gas-phase reaction AlCl(NH2)2 → AlCl(NH2) + NH2
functional: a collision-limit estimate on CCSD(T)//PBE0-D3(BJ)
remark: not checked against measurements
log10(k∞,max/s⁻¹) at 200 °C: -30.8
log10(k∞,max/s⁻¹) at 300 °C: -22.2
log10(k∞,max/s⁻¹) at 400 °C: -16.2